{"formula": "YScAg4", "sg": "Cmmm, No. 65", "case": "(100) surface, 10.2 Å film", "xc": "GGA-PBEsol", "surface energy [J m-2]": 1.14}
{"formula": "YNi4Zn8", "sg": "C2/m", "case": "neutral C interstitial, 26-atom cell", "xc": "r²SCAN", "mean density of states in a window of roughly ±0.4 eV centred on EF [states/eV per atom]": 0.446}
{"formula": "Ba3Sr3Sn2O2", "sg": "R-3m", "xc": "MACE-MPA-0 (machine-learned potential)", "bulk modulus B [GPa]": 45}
{"formula": "TiMo7", "sg": "R-3m", "case": "neutral Ti vacancy, 32-atom cell", "xc": "HSE", "mean density of states in a window of roughly ±0.4 eV centred on EF [states/eV per atom]": 0.515}
{"formula": "Mg3BN3", "sg": "P4/mmm", "case": "(110) surface, 10.9 Å film", "xc": "mTASK", "calculated energy gap [eV]": 2.22}
{"formula": "ordered K0.5Na0.5SnCl3", "sg": "R3, No. 146", "case": "neutral Sn self-interstitial, 30-atom cell, from the pure elements", "xc": "PET-OMat-S+D3(BJ) (machine-learned potential)", "E_f [eV]": 1.32}
{"formula": "Ta3AlC2 MAX phase", "case": "Mo-on-Ta substitution (3-fold site), 1 in 24", "xc": "HSE", "mean density of states in a window of roughly ±0.4 eV centred on EF [states/eV per atom]": 0.155}
{"formula": "CoVO4", "sg": "C2/m, No. 12", "case": "Sn-on-vanadium substitution, 1 in 6", "xc": "HSE", "calculated widest band gap in the vicinity of the Fermi level [eV]": 2.158, "calculated HOMO-LUMO gap [eV]": 2.158, "total magnetization of the cell [Bohr magnetons]": 1, "highest spin moment of any atom [Bohr magnetons]": 0.567}